{"formula": "Zr2CN", "sg": "R-3m", "xc": "PET-OMat-S (machine-learned potential)", "energy relative to the Fmmm structure [meV/atom]": 0.340}